1. alpha-quartz SiO2, complex of Si-site Hf and O-site F, overall spin moment 1 μB when the defect charge is 0, 0 μB when it is -1, metastable arrangement when it is 0: DFT-HSE06 (remark: one charge is never the lowest (negative U); it has rearranged away from the named sites; one vibration describes it poorly; such values missed their lab check) Huang–Rhys factor for lattice relaxation after the charge-state change -1 → 0, evaluated in charge state 0 48, accepting-mode phonon energy ħΩ for charge state 0, along the 0/-1 configuration coordinate 35 meV, Huang–Rhys factor for lattice relaxation after the charge-state change 0 → -1, evaluated in charge state -1 140, accepting-mode phonon energy ħΩ for charge state -1, along the 0/-1 configuration coordinate 20 meV, full width at half maximum of the emission band at 0 K for hole capture at charge -1 0.54 eV
2. gaseous Sn(allyl)Cl3, name: (allyl)trichlorotin: PBE0-D3(BJ)//ωB97X-D3(BJ) (remark: not checked against measurements) adiabatic ionization potential 8.91 eV
3. NiGe (space group Pnma, No. 62), MnP structure with b < a < c, sheared on the (010) plane in the [001] direction, remaining stresses relaxed to zero: DFT-r2SCAN ΔV/V_0 at shear strain γ = 1.4% 0.0 %, ΔV/V_0 at shear strain γ = 3.5% 0.1 %, ΔV/V_0 at shear strain γ = 7% 0.5 %, ΔV/V_0 at shear strain γ = 8.8% 0.7 %, ΔV/V_0 at shear strain γ = 9.2% 0.8 %, ΔV/V_0 at shear strain γ = 9.6% 1.0 %
4. O dangling bond (backed by two Hf) with F in place of the O near the interface of amorphous HfO2 on monolayer WS2, 1.4 Å into the a-HfO2 from interface 2: HSE06+D3(BJ) (remark: one site in one model; shallow levels aren't counted) most stable charge state from VBM to CBM of ML WS2 0.00 e